| Crystal | Case | Method | Remark | Result |
|---|---|---|---|---|
| hydroxylated w-ZnO(0001) with a bridging OH coverage of 5.6 nm⁻² | surface Zn atom (bonded to 4 O; 1.4 Å below the adsorbate-free surface's top heavy atom) beside the adsorbed product of the step OH* + NH3 → NH2* + H2O, coverage 0.92 per nm² | r2SCAN ΔSCF on r2SCAN+rVV10 geometries | the slab has an unscreened polarization field; the slab's own field lowers the top's lines by roughly 0.2 eV against the substrate's; its calibration, in a metal, may not carry over; the product may have lower forms | EB(Zn 2p3/2) (adsorbate-free surface E_vac = 0, calibrated to one experimental line) 1024.77 eV |
| transition state 1 of the Ge(SiH3)(OH)2-SiH3 + OH⁻ reaction in water (Ge–Si scission, cluster model of SiGe) | 1 further explicit water, etchant at 1 mol/L, associative path; at this point: Ge-O forms and H transfer | ωB97M-V/SMD//B3LYP-D4 | - | Wiberg bond index of the Ge–Si bond to the leaving group 0.94; IAO partial charge of the central Ge 0.87 e; IAO charge q(Si) of the leaving atom 0.41 e; Wiberg bond index (WBI) for the incipient Ge–O bond 0.10 |